Simulation summary

formula, system, functional, remark, r(Zr_attacked–O_leaving) [angstrom], distance between the attacked Zr and the attacking H of the molecule [angstrom], H···H distance (attacking atom of the molecule to transferred atom) [angstrom], d(O_leaving–H_transferred) [angstrom]
amorphous Zr2Al2O7, "reaction Zr-O + H2 → Zr-H + H-O of one molecule with one Zr-O bond, at one 2.23 Å bond picked for a low transition state, with the attacked Zr bonded to 7 O, and the leaving O to 3 Zr at angles of 87° and 146° to the bond, in the product", r2SCAN+rVV10, a learned potential made the glass; other bonds change too, 2.89, 2.11, 2.17, 1.01